First-principles data

Calculations on Pd5 Ru1 [P-62m, No. 189] with SevenNet-l3i5 (machine-learned potential) yield a bulk modulus of 197 GPa.